Computed values

We ran r²SCAN on the niobium vanadium boride Nb2V2B3 (space group C2/m, No. 12) and found that its mean distance from the B site to its 6 nearest neighbours is 2.197 Å. We ran r²SCAN on In2Sc3BN6 (space group Pm, No. 6) and found that its mean distance from the B site to its 6 nearest neighbours is 2.193 Å.